Calculated properties

formula	space group	theory	theoretical band gap [eV]
monoclinic Fe2CdAsO4	C2/c	HSE	0.7